First-principles data

Task: estimate the DFT-r2SCAN result for Nb3As (P42/n).
Answer: enthalpy of formation -0.51 eV/atom